Calculated properties

[r2SCAN+rVV10 shifted to the HSE06 gap] C₁₀H₂₀O₇ [P1̄]: direct optical absorption onset E_onset at 1 μm⁻¹ = 7.20 eV, calculated absorption onset relative to the band gap = 0.37 eV, direct optical absorption onset E_onset at 10 μm⁻¹ = 8.23 eV, absorption coefficient at 589 nm from direct transitions = 0.00 per μm, ideal PCE at 0.5 μm absorber thickness (direct transitions only) = 0.0 %
[r2SCAN shifted to the HSE06 gap] Co1 Na2 Se2 [Ibam]: direct optical absorption onset E_onset at 1 μm⁻¹ = 3.24 eV, calculated absorption onset relative to the band gap = 0.24 eV, direct optical absorption onset E_onset at 10 μm⁻¹ = 3.29 eV, absorption coefficient at 589 nm from direct transitions = 0.00 per μm, ideal PCE at 0.5 μm absorber thickness (direct transitions only) = 2.4 %
[r2SCAN shifted to the HSE06 gap] Li14 Mn2 S9 [P3̄]: direct optical absorption onset E_onset at 1 μm⁻¹ = 4.14 eV, calculated absorption onset relative to the band gap = 0.31 eV, direct optical absorption onset E_onset at 10 μm⁻¹ = 5.28 eV, absorption coefficient at 589 nm from direct transitions = 0.00 per μm, ideal PCE at 0.5 μm absorber thickness (direct transitions only) = 0.0 %
[r2SCAN shifted to the HSE06 gap] Cd2 O8 U1 W1 [Cmmm]: direct optical absorption onset E_onset at 1 μm⁻¹ = 3.74 eV, calculated absorption onset relative to the band gap = 0.41 eV, direct optical absorption onset E_onset at 10 μm⁻¹ = 4.19 eV, absorption coefficient at 589 nm from direct transitions = 0.00 per μm, ideal PCE at 0.5 μm absorber thickness (direct transitions only) = 0.6 %
[r2SCAN+rVV10 shifted to the HSE06 gap] C₅H₃AgO₃ [P2₁/c]: direct optical absorption onset E_onset at 1 μm⁻¹ = 4.23 eV, calculated absorption onset relative to the band gap = 0.30 eV, direct optical absorption onset E_onset at 10 μm⁻¹ = 4.78 eV, absorption coefficient at 589 nm from direct transitions = 0.00 per μm, ideal PCE at 0.5 μm absorber thickness (direct transitions only) = 0.0 %
[r2SCAN+U shifted to the HSE06 gap] YFeO3 [P63cm]: direct optical absorption onset E_onset at 1 μm⁻¹ = 3.06 eV, calculated absorption onset relative to the band gap = 0.01 eV, direct optical absorption onset E_onset at 10 μm⁻¹ = 3.14 eV, absorption coefficient at 589 nm from direct transitions = 0.00 per μm, ideal PCE at 0.5 μm absorber thickness (direct transitions only) = 3.8 %
[r2SCAN shifted to the HSE06 gap + spin-orbit coupling] orthorhombic cesium lead bromide [Pnma]: direct optical absorption onset E_onset at 1 μm⁻¹ = 3.29 eV, calculated absorption onset relative to the band gap = 0.10 eV, direct optical absorption onset E_onset at 10 μm⁻¹ = 3.81 eV, absorption coefficient at 589 nm from direct transitions = 0.00 per μm, ideal PCE at 0.5 μm absorber thickness (direct transitions only) = 2.2 %
[r2SCAN+U shifted to the HSE06 gap] Tutton salt Tl₂Ni(SO₄)₂·6H₂O: direct optical absorption onset E_onset at 1 μm⁻¹ = 5.99 eV, calculated absorption onset relative to the band gap = 0.10 eV, direct optical absorption onset E_onset at 10 μm⁻¹ = 6.73 eV, absorption coefficient at 589 nm from direct transitions = 0.00 per μm, ideal PCE at 0.5 μm absorber thickness (direct transitions only) = 0.0 %
[r2SCAN shifted to the HSE06 gap] Ca5 S6 Sn1 [C2/m]: direct optical absorption onset E_onset at 1 μm⁻¹ = 3.23 eV, calculated absorption onset relative to the band gap = 0.56 eV, direct optical absorption onset E_onset at 10 μm⁻¹ = 3.83 eV, absorption coefficient at 589 nm from direct transitions = 0.00 per μm, ideal PCE at 0.5 μm absorber thickness (direct transitions only) = 2.2 %
[r2SCAN shifted to the HSE06 gap] sodium iodate [Pnma]: direct optical absorption onset E_onset at 1 μm⁻¹ = 5.36 eV, calculated absorption onset relative to the band gap = 0.25 eV, direct optical absorption onset E_onset at 10 μm⁻¹ = 5.44 eV, absorption coefficient at 589 nm from direct transitions = 0.00 per μm, ideal PCE at 0.5 μm absorber thickness (direct transitions only) = 0.0 %
[r2SCAN shifted to the HSE06 gap] strontium sulfate [Cmcm]: direct optical absorption onset E_onset at 1 μm⁻¹ = 9.25 eV, calculated absorption onset relative to the band gap = 1.52 eV, direct optical absorption onset E_onset at 10 μm⁻¹ = 9.32 eV, absorption coefficient at 589 nm from direct transitions = 0.00 per μm, ideal PCE at 0.5 μm absorber thickness (direct transitions only) = 0.0 %
[r2SCAN+U shifted to the HSE06 gap] Li4FeCr3O8 [C2/m]: direct optical absorption onset E_onset at 1 μm⁻¹ = 3.51 eV, calculated absorption onset relative to the band gap = 0.01 eV, direct optical absorption onset E_onset at 10 μm⁻¹ = 3.69 eV, absorption coefficient at 589 nm from direct transitions = 0.00 per μm, ideal PCE at 0.5 μm absorber thickness (direct transitions only) = 1.2 %
[r2SCAN shifted to the HSE06 gap] Ba4 Bi3 F17 [P1]: direct optical absorption onset E_onset at 1 μm⁻¹ = 6.53 eV, calculated absorption onset relative to the band gap = 0.06 eV, direct optical absorption onset E_onset at 10 μm⁻¹ = 6.80 eV, absorption coefficient at 589 nm from direct transitions = 0.00 per μm, ideal PCE at 0.5 μm absorber thickness (direct transitions only) = 0.0 %
[r2SCAN+U shifted to the HSE06 gap] LaMnAl11O19 [P63mc]: direct optical absorption onset E_onset at 1 μm⁻¹ = 6.90 eV, calculated absorption onset relative to the band gap = 1.78 eV, direct optical absorption onset E_onset at 10 μm⁻¹ = 7.16 eV, absorption coefficient at 589 nm from direct transitions = 0.00 per μm, ideal PCE at 0.5 μm absorber thickness (direct transitions only) = 0.0 %
[r2SCAN+U shifted to the HSE06 gap] vanadium oxydifluoride [P1]: direct optical absorption onset E_onset at 1 μm⁻¹ = 3.15 eV, calculated absorption onset relative to the band gap = 0.08 eV, direct optical absorption onset E_onset at 10 μm⁻¹ = 3.49 eV, absorption coefficient at 589 nm from direct transitions = 0.00 per μm, ideal PCE at 0.5 μm absorber thickness (direct transitions only) = 2.9 %
[r2SCAN shifted to the HSE06 gap + spin-orbit coupling] Ba2 Li2 O6 U1 [R3̄m]: direct optical absorption onset E_onset at 1 μm⁻¹ = 4.21 eV, calculated absorption onset relative to the band gap = 0.37 eV, direct optical absorption onset E_onset at 10 μm⁻¹ = 5.56 eV, absorption coefficient at 589 nm from direct transitions = 0.00 per μm, ideal PCE at 0.5 μm absorber thickness (direct transitions only) = 0.1 %
[r2SCAN+rVV10 shifted to the HSE06 gap] ordered PuBr₀.₅Cl₂.₅ [Pm]: direct optical absorption onset E_onset at 1 μm⁻¹ = 3.32 eV, calculated absorption onset relative to the band gap = 0.02 eV, direct optical absorption onset E_onset at 10 μm⁻¹ = 5.17 eV, absorption coefficient at 589 nm from direct transitions = 0.00 per μm, ideal PCE at 0.5 μm absorber thickness (direct transitions only) = 1.7 %
[r2SCAN shifted to the HSE06 gap] Eu3 Ga1 O6 [Cmc2₁]: direct optical absorption onset E_onset at 1 μm⁻¹ = 3.27 eV, calculated absorption onset relative to the band gap = 0.06 eV, direct optical absorption onset E_onset at 10 μm⁻¹ = 3.32 eV, absorption coefficient at 589 nm from direct transitions = 0.00 per μm, ideal PCE at 0.5 μm absorber thickness (direct transitions only) = 2.4 %
[r2SCAN shifted to the HSE06 gap] NaLi4TaO5 [C2/m]: direct optical absorption onset E_onset at 1 μm⁻¹ = 5.50 eV, calculated absorption onset relative to the band gap = 0.15 eV, direct optical absorption onset E_onset at 10 μm⁻¹ = 5.86 eV, absorption coefficient at 589 nm from direct transitions = 0.00 per μm, ideal PCE at 0.5 μm absorber thickness (direct transitions only) = 0.0 %
[r2SCAN shifted to the HSE06 gap] Na17Al5O16 [Cm]: direct optical absorption onset E_onset at 1 μm⁻¹ = 4.49 eV, calculated absorption onset relative to the band gap = 0.37 eV, direct optical absorption onset E_onset at 10 μm⁻¹ = 5.30 eV, absorption coefficient at 589 nm from direct transitions = 0.00 per μm, ideal PCE at 0.5 μm absorber thickness (direct transitions only) = 0.0 %
[r2SCAN shifted to the HSE06 gap] Ag1 Ca1 F4 [I4₁/a]: direct optical absorption onset E_onset at 1 μm⁻¹ = 3.10 eV, calculated absorption onset relative to the band gap = 0.07 eV, direct optical absorption onset E_onset at 10 μm⁻¹ = 3.10 eV, absorption coefficient at 589 nm from direct transitions = 0.00 per μm, ideal PCE at 0.5 μm absorber thickness (direct transitions only) = 1.4 %
[r2SCAN shifted to the HSE06 gap] Cl1 H2 O2 Pr1 [P2₁/m] (remark: 4f levels left out): direct optical absorption onset E_onset at 1 μm⁻¹ = 7.07 eV, calculated absorption onset relative to the band gap = 0.62 eV, direct optical absorption onset E_onset at 10 μm⁻¹ = 7.51 eV, absorption coefficient at 589 nm from direct transitions = 0.00 per μm, ideal PCE at 0.5 μm absorber thickness (direct transitions only) = 0.0 %
[r2SCAN shifted to the HSE06 gap] potassium trifluorostannate(II) [P1̄]: direct optical absorption onset E_onset at 1 μm⁻¹ = 4.63 eV, calculated absorption onset relative to the band gap = 0.34 eV, direct optical absorption onset E_onset at 10 μm⁻¹ = 4.87 eV, absorption coefficient at 589 nm from direct transitions = 0.00 per μm, ideal PCE at 0.5 μm absorber thickness (direct transitions only) = 0.0 %
[r2SCAN shifted to the HSE06 gap] KTl2Sc3F12 [R-3m]: direct optical absorption onset E_onset at 1 μm⁻¹ = 7.11 eV, calculated absorption onset relative to the band gap = 0.50 eV, direct optical absorption onset E_onset at 10 μm⁻¹ = 7.21 eV, absorption coefficient at 589 nm from direct transitions = 0.00 per μm, ideal PCE at 0.5 μm absorber thickness (direct transitions only) = 0.0 %
[r2SCAN+rVV10 shifted to the HSE06 gap] Pr2 Rb3 Se6 Sm1 [C2/m] (remark: 4f levels left out): direct optical absorption onset E_onset at 1 μm⁻¹ = 3.21 eV, calculated absorption onset relative to the band gap = 0.56 eV, direct optical absorption onset E_onset at 10 μm⁻¹ = 3.32 eV, absorption coefficient at 589 nm from direct transitions = 0.00 per μm, ideal PCE at 0.5 μm absorber thickness (direct transitions only) = 2.3 %
[r2SCAN+rVV10 shifted to the HSE06 gap] C₉H₁₁ClCu₂O₁₀ [Cmcm]: direct optical absorption onset E_onset at 1 μm⁻¹ = 4.03 eV, calculated absorption onset relative to the band gap = 0.03 eV, direct optical absorption onset E_onset at 10 μm⁻¹ = 5.91 eV, absorption coefficient at 589 nm from direct transitions = 0.00 per μm, ideal PCE at 0.5 μm absorber thickness (direct transitions only) = 0.0 %
[r2SCAN+rVV10 shifted to the HSE06 gap] Br2 Cl3 I1 Rb6 [C2/m]: direct optical absorption onset E_onset at 1 μm⁻¹ = 5.32 eV, calculated absorption onset relative to the band gap = 0.31 eV, direct optical absorption onset E_onset at 10 μm⁻¹ = 6.35 eV, absorption coefficient at 589 nm from direct transitions = 0.00 per μm, ideal PCE at 0.5 μm absorber thickness (direct transitions only) = 0.0 %
[r2SCAN shifted to the HSE06 gap] Ba1 C4 Ca3 O12 [R32]: direct optical absorption onset E_onset at 1 μm⁻¹ = 7.07 eV, calculated absorption onset relative to the band gap = 0.35 eV, direct optical absorption onset E_onset at 10 μm⁻¹ = 8.23 eV, absorption coefficient at 589 nm from direct transitions = 0.00 per μm, ideal PCE at 0.5 μm absorber thickness (direct transitions only) = 0.0 %
[r2SCAN shifted to the HSE06 gap] silver tantalate [P4/mbm]: direct optical absorption onset E_onset at 1 μm⁻¹ = 3.20 eV, calculated absorption onset relative to the band gap = 0.02 eV, direct optical absorption onset E_onset at 10 μm⁻¹ = 3.66 eV, absorption coefficient at 589 nm from direct transitions = 0.00 per μm, ideal PCE at 0.5 μm absorber thickness (direct transitions only) = 2.7 %
[r2SCAN shifted to the HSE06 gap] AgPbInF6 [P42nm]: direct optical absorption onset E_onset at 1 μm⁻¹ = 5.04 eV, calculated absorption onset relative to the band gap = 0.21 eV, direct optical absorption onset E_onset at 10 μm⁻¹ = 5.13 eV, absorption coefficient at 589 nm from direct transitions = 0.00 per μm, ideal PCE at 0.5 μm absorber thickness (direct transitions only) = 0.0 %
[r2SCAN shifted to the HSE06 gap] Ga2 O7 Ti2 [P2₁/c]: direct optical absorption onset E_onset at 1 μm⁻¹ = 5.29 eV, calculated absorption onset relative to the band gap = 0.26 eV, direct optical absorption onset E_onset at 10 μm⁻¹ = 5.62 eV, absorption coefficient at 589 nm from direct transitions = 0.00 per μm, ideal PCE at 0.5 μm absorber thickness (direct transitions only) = 0.0 %
[r2SCAN+U shifted to the HSE06 gap] Na4CoAuO5 [Cmcm]: direct optical absorption onset E_onset at 1 μm⁻¹ = 3.86 eV, calculated absorption onset relative to the band gap = 0.00 eV, direct optical absorption onset E_onset at 10 μm⁻¹ = 4.03 eV, absorption coefficient at 589 nm from direct transitions = 0.00 per μm, ideal PCE at 0.5 μm absorber thickness (direct transitions only) = 0.1 %